DFT results

Q: What does PBEsol ΔSCF on r2SCAN+rVV10 geometries give for an O atom (in C2H6AlO3; bonded to H, O and Al; donating an H bond to O) of the adsorbed product of the step O-AlMe2* + O3 → O-AlMe(CH2-OOOH)* (earlier: AlMe3 monomer binds at O-H and loses Me as CH4) on hydroxylated α-Al2O3(0001), with 15.3 bridging OH per nm² (coverage 0.73 per nm²) (remark: its lab check passed, but had no case like this; the product may have lower forms)?
A: The O 1s XPS binding energy referred to the vacuum level of the surface before adsorption and calibrated to a single measured peak is 537.54 eV and the O 1s binding energy shift relative to the substrate peak is 3.20 eV.

Task: estimate the transition-state theory on r2SCAN+rVV10 result for the reaction Ru(tmm)(CO)3 → Ru(tmm)(CO)2* + CO* (Ru(tmm)(CO)3 = tricarbonyl(trimethylenemethane)ruthenium) at a full inhibitor layer of pivalic acid (bound by tBuCOOH → C5H9O2* + ½ H2; 3.8 per nm²), less one molecule per cell, on bare Ru(0001) (1.57 nm² cell, gas at 10 Pa) (remark: not checked against measurements; from a constrained structure, not a true saddle; the inhibitors move aside, over an unknown barrier; the rate leaves out the wait in a deeper state, so may be far too fast; the top may be a constrained point on the way into the layer; with estimated vibrations).
Answer: log10 of the prefactor of the reaction from the adsorbed state in s⁻¹ at 250 °C 12.1 and log10 k_fwd (k_fwd in s⁻¹, adsorbed reactant) at 250 °C 6.3

Task: estimate the r2SCAN on HSE06 geometries result for a Nᵢ center in m-hafnia (charge 0, spin 1/2, about C1 symmetry, nucleus: O with 3 Hf at 2.04 to 2.10 Å, 3.7 Å from the atom with the most spin).
Answer: ¹⁷O quadrupolar coupling constant C_Q -0.92 MHz and N↑ − N↓ in the atom's Voronoi cell 0.007 electrons

Task: estimate the r2SCAN+rVV10 result for the etch step (*O)3SiCl + HF(g) + H2O(g) → (*O)2SiClF + *OH + H2O(g) (HF breaking the Si-O back bond, with H2O as the proton's relay) on α-cristobalite SiO₂ cut along the (101) plane and hydroxylated to 4.9 Q³ Si–OH groups per nm² (1.63 nm² surface cell).
Answer: highest occupied level of the slab relative to the vacuum level before reaction -8.23 eV, position of the slab's lowest empty level prior to reaction, with the vacuum level set to zero -1.58 eV and transition-state shift in the cell's outward dipole moment, referenced to the surface before the step 0.25 e Å

Task: estimate the HSE06+rVV10 on r2SCAN+rVV10 geometries result for an isolated W atom on free-standing Stone-Wales-defected graphene (remark: the same calculation in r2SCAN+rVV10 missed its lab check).
Answer: E_b at the lowest-energy site, relative to the free atom (positive = bound) 2.91 eV, relative energy of the permeation transition state (reference: isolated atom) 0.21 eV, ΔE_min (ref. adatom on pristine sheet) -2.36 eV and transition-state energy for passing through the sheet, relative to an adatom on the pristine sheet 0.76 eV

Task: estimate the binary-encounter-Bethe (BEB) theory on Hartree-Fock orbitals with an ωB97M-V threshold result for gaseous BH3(NH3) (name: amminetrihydridoboron) (remark: not checked against measurements).
Answer: total ionization cross section at an incident electron energy of 100 eV 6.25 Å², total ionization cross section at an incident electron energy of 200 eV 4.83 Å², total ionization cross section at an incident electron energy of 500 eV 2.78 Å² and total ionization cross section at an incident electron energy of 1000 eV 1.68 Å²

Task: estimate the r2SCAN+rVV10 result for carbon-doped HfO₂, orthorhombic, space group Pbcn (No. 60), 3.12% cation-site doping (fully relaxed, single Hf₃₁CO₆₄ SQS) (remark: not checked against measurements).
Answer: shortest pseudocubic lattice parameter 4.886 Å, intermediate pseudocubic lattice parameter 5.197 Å and longest pseudocubic lattice constant 5.720 Å

Q: What does ωB97X-D3(BJ) give for the gas-phase TS for protolytic formation of Mo(CH₃O)Cl₄ from MoCl₅ and CH₃OH with release of HCl (doublet PES)?
A: The length of the Mo-Cl bond being cleaved is 2.63 Å, the breaking-bond Mo-Cl MBO is 0.56, the length of the H-O bond being cleaved is 1.33 Å, the breaking-bond H-O MBO is 0.28, the d(Mo–O) of the forming bond is 1.96 Å and the Mayer bond order of the incipient Mo···O bond is 0.74.

Task: estimate the DFT-PBEsol result for the band of the wag of PH2 bonded to Si (one mode per cell) at the reacting site after the step PH3(g) → PH2* + H* (at the two atoms of one dimer (bare Si and bare Ge)) on bare Si(001)-2×1 (cell area 2.4 nm²) (remark: the product may have lower forms).
Answer: harmonic frequency 612 cm^-1

Task: estimate the DFT (r2SCAN) result for an O atom (bonded to 1 In, 1 Ga and 1 Zn at 1.82 to 2.16 Å) in amorphous InGaZnO₄ quenched at 3 K/ps (non-defective cell, melt-quench realization 3) (remark: such values missed their lab check; a learned potential made the glass).
Answer: ¹⁷O quadrupolar coupling constant C_Q -4.99 MHz and η_Q 0.77

Q: What does rev-vdW-DF2 give for N₂ adspecies on the Si-terminated (011) surface of IrSi (cell axes b < a < c)?
A: The N-N bond length of the adsorbed species is 1.10 Å.

Task: estimate the r2SCAN on r2SCAN+rVV10 geometries result for the reaction Si-O + H2 → Si-H + H-O of one molecule with one Si-O bond in Si₂₈B₆P₄O₇₅ glass (a borophosphosilicate with Si, B and P in the atomic proportions 14:3:2) (at a typical Si–O–Si linkage of 136°, breaking bond 1.62 Å, target Si bonded to 4 O, leaving O to 2 Si) (remark: the same calculation in r2SCAN+rVV10 missed its lab check on reaction energies; the glass is a bond-switching model).
Answer: energy change on reaction, starting from the free gas and the gas-free glass (negative when favoured) 1.37 eV

Q: What does harmonic transition-state theory on RPBE//rev-vdW-DF2 give for scission of chemisorbed Ta(CO) into adsorbed Ta and adsorbed CO on Si-terminated TaSi₂(101̄2) (remark: the surface itself rearranges)?
A: The log₁₀ of the forward rate constant k_f (s⁻¹) at 200 °C is 3.2, the log₁₀ of the forward rate constant k_f (s⁻¹) at 300 °C is 5.0 and the log₁₀ of the forward rate constant k_f (s⁻¹) at 400 °C is 6.3.

Task: estimate the DD-PBE0 result for O vacancy in amorphous In–Ga–O with a cation ratio In:Ga of 3:1 (180-atom supercell, sample 6) (remark: a learned potential made the glass; not checked against measurements).
Answer: E_c − E(+2/0), lowest-energy site for each charge state -0.04 eV

Q: What does DFT-PBEsol give for layered hexagonal (held flat) AlN with compensating vacancies on 2.08% of the cation sites and compensating vacancies on 2.08% of the N sites (no external stress, supercell composition Al₄₇N₄₇)?
A: The lattice parameter a is 3.310 Å and the cell length c is 4.141 Å.

Q: What does r2SCAN+rVV10 give for an inhibitor layer of benzotriazole (bound by benzotriazole → C6H5N3*) on clean (110) surface of tungsten (0.7 molecules per nm² in a 1.48 nm² surface cell) (remark: sensitive to the site)?
A: The work function is 4.34 eV.